Compound & Space group & System & Method & Result \\
\hline
tetragonal In$_{2}$GaAlSb$_{4}$ & No. 121 & - & DFT (PBEsol) & lowest Γ-point phonon frequency excluding acoustic modes (imaginary reported as negative) 44.49 cm-1; lattice thermal conductivity at 300 K, averaged over x, y and z 11.42 W/(m·K); in-plane (⊥ c) lattice thermal conductivity at 300 K 11.98 W/(m·K); phonon thermal conductivity along the c-axis at 300 K 10.31 W/(m·K); Tr(κ$_{L}$)/3 at 300 K with zero isotopic mass variance 11.49 W/(m·K) \\
trigonal Ga$_{5}$AlAs$_{4}$Bi$_{2}$ & No. 156 & - & r2SCAN meta-GGA & lowest Γ-point phonon frequency excluding acoustic modes (imaginary reported as negative) 25.77 cm-1; lattice thermal conductivity at 300 K, averaged over x, y and z 11.28 W/(m·K); in-plane (⊥ c) lattice thermal conductivity at 300 K 14.60 W/(m·K); Tr(κ$_{L}$)/3 at 300 K with zero isotopic mass variance 11.39 W/(m·K) \\
rhombohedral BaHfF$_{6}$ (barium hexafluorohafnate) & No. 166 & - & r²SCAN+D3(BJ)-ATM & lowest Γ-point phonon frequency excluding acoustic modes (imaginary reported as negative) -60.64 cm-1; mean high-frequency relative permittivity 2.337; direction-averaged n(0) 1.529; birefringence Δn (n$_{e}$ − n$_{o}$) 0.030 \\
ramsdellite-type titanium(IV) oxide & - & - & HISS & lowest Γ-point phonon frequency excluding acoustic modes (imaginary reported as negative) 47.74 cm-1 \\
tetragonal TiAl$_{2}$Si & No. 139 & - & r2SCAN meta-GGA & lowest Γ-point phonon frequency excluding acoustic modes (imaginary reported as negative) 197.3 cm-1; phonon-limited in-plane resistivity ρ$_{ab}$ at 300 K 30.93 micro-ohm cm; c-axis electron-phonon resistivity at 300 K 25.52 micro-ohm cm; EPC constant λ 0.400; conduction-electron mean free path at 300 K 5.967 nm \\
monoclinic VRh & No. 10 & -1% biaxial strain parallel to (001) & HSE06 hybrid DFT & lowest Γ-point phonon frequency excluding acoustic modes (imaginary reported as negative) 129.0 cm-1 \\
AlTaGe & P4/nmm & - & PET-OMAD-S (machine-learned potential) & lowest Γ-point phonon frequency excluding acoustic modes (imaginary reported as negative) 113.9 cm-1 \\
tetragonal CdHg$_{2}$ZnTe$_{4}$ & No. 115 & under biaxial strain of +2% in the (110) plane, other dimensions fixed & HSE06 hybrid DFT & lowest Γ-point phonon frequency excluding acoustic modes (imaginary reported as negative) 25.40 cm-1 \\
InGa3PSb3 & Pmm2 & - & HSE06 hybrid DFT & lowest Γ-point phonon frequency excluding acoustic modes (imaginary reported as negative) 42.39 cm-1 \\
tetragonal CaNi$_{3}$B & No. 99 & - & r2SCAN meta-GGA & lowest Γ-point phonon frequency excluding acoustic modes (imaginary reported as negative) 170.5 cm-1 \\
rhombohedral Mg$_{3}$Y$_{2}$O$_{6}$ & No. 160 & - & r2SCAN meta-GGA & lowest Γ-point phonon frequency excluding acoustic modes (imaginary reported as negative) 69.01 cm-1; mean high-frequency relative permittivity 3.317; direction-averaged n(0) 1.821; birefringence Δn (n$_{e}$ − n$_{o}$) -0.044 \\
cubic V$_{2}$MoFe & No. 225 & - & HSEsol & lowest Γ-point phonon frequency excluding acoustic modes (imaginary reported as negative) 243.3 cm-1 \\
trigonal TiV$_{2}$Si$_{2}$C$_{5}$ & No. 156 & - & PET-MAD-S 1.6 (machine-learned potential) & lowest Γ-point phonon frequency excluding acoustic modes (imaginary reported as negative) 103.0 cm-1 \\
B20 PtAl & No. 198 & sheared by +2.25% between the [110] and [001] axes & DFT (PBEsol) & lowest Γ-point phonon frequency excluding acoustic modes (imaginary reported as negative) 98.26 cm-1 \\
rhombohedral BSe (boron monoselenide) & No. 166 & - & rVV10 & lowest Γ-point phonon frequency excluding acoustic modes (imaginary reported as negative) 126.8 cm-1 \\
tetragonal Pd$_{8}$TeS & No. 81 & under biaxial strain of -2.4% in the (001) plane, other dimensions fixed & r2SCAN meta-GGA & lowest Γ-point phonon frequency excluding acoustic modes (imaginary reported as negative) 64.86 cm-1 \\
trigonal LaAlSi$_{2}$ & No. 164 & - & PET-MAD-S 1.6 (machine-learned potential) & lowest Γ-point phonon frequency excluding acoustic modes (imaginary reported as negative) 77.76 cm-1 \\
monoclinic Al$_{4}$N$_{3}$P & No. 8 & - & HSE06 hybrid DFT & lowest Γ-point phonon frequency excluding acoustic modes (imaginary reported as negative) 156.1 cm-1 \\
tetragonal Pt$_{2}$Cu & No. 139 & - & EAM (force field) & lowest Γ-point phonon frequency excluding acoustic modes (imaginary reported as negative) 95.25 cm-1 \\
In3N2 & R-3m & - & r²SCAN+D3(BJ) & lowest Γ-point phonon frequency excluding acoustic modes (imaginary reported as negative) 80.18 cm-1 \\
cubic VRu$_{2}$Zn & No. 225 & under 10 GPa & DFT (PBEsol) & lowest Γ-point phonon frequency excluding acoustic modes (imaginary reported as negative) 179.8 cm-1 \\
orthorhombic In$_{4}$BSb$_{5}$ & No. 44 & +1% biaxial strain parallel to (001) & PET-OMAD-S (machine-learned potential) & lowest Γ-point phonon frequency excluding acoustic modes (imaginary reported as negative) 31.55 cm-1 \\
Ta2W3Nb2 & R-3m & - & DFT (PBEsol) & lowest Γ-point phonon frequency excluding acoustic modes (imaginary reported as negative) 125.2 cm-1; phonon-limited in-plane resistivity ρ$_{ab}$ at 300 K 8.076 micro-ohm cm; c-axis electron-phonon resistivity at 300 K 8.206 micro-ohm cm; EPC constant λ 0.442; conduction-electron mean free path at 300 K 8.673 nm \\
tetragonal SrCa$_{4}$Mg & No. 123 & - & SevenNet-0 (machine-learned potential) & lowest Γ-point phonon frequency excluding acoustic modes (imaginary reported as negative) 45.26 cm-1 \\
cubic MgRuPdIn & No. 216 & - & PET-OMat-S (machine-learned potential) & lowest Γ-point phonon frequency excluding acoustic modes (imaginary reported as negative) 145.1 cm-1 \\
rhombohedral Y$_{2}$MoAl$_{3}$ & No. 166 & - & PET-OMat-S (machine-learned potential) & lowest Γ-point phonon frequency excluding acoustic modes (imaginary reported as negative) 112.6 cm-1 \\
TiCu2 & Fd-3m & - & SevenNet-l3i5 (machine-learned potential) & lowest Γ-point phonon frequency excluding acoustic modes (imaginary reported as negative) 59.54 cm-1 \\
tetragonal TaPd$_{2}$Al & No. 123 & +1% biaxial strain parallel to (001) & HISS+SOC & lowest Γ-point phonon frequency excluding acoustic modes (imaginary reported as negative) 119.2 cm-1 \\
Ni6In2N & Fm-3m & - & DFT-LDA & lowest Γ-point phonon frequency excluding acoustic modes (imaginary reported as negative) 99.24 cm-1 \\
ZnPt2In & Pmm2 & - & HSE06 hybrid DFT & lowest Γ-point phonon frequency excluding acoustic modes (imaginary reported as negative) 36.65 cm-1 \\
orthorhombic YRuAl$_{2}$ & No. 63 & in the YCoAl$_{2}$ lattice & PET-OMat-S (machine-learned potential) & lowest Γ-point phonon frequency excluding acoustic modes (imaginary reported as negative) 101.3 cm-1 \\
Na2AcLuTe4 & P2/m & - & DFT (PBEsol) & lowest Γ-point phonon frequency excluding acoustic modes (imaginary reported as negative) 37.84 cm-1; mean high-frequency relative permittivity 7.351; direction-averaged n(0) 2.711 \\